formula  system  functional  remark  a lattice parameter [Å]
zinc blende AlN with Be on 8.33% of the cation sites and Ti on 8.33% of the cation sites  stress-free, one quasi-random Al40Be4Ti4N48 cell  DFT-r2SCAN  not checked against measurements  4.362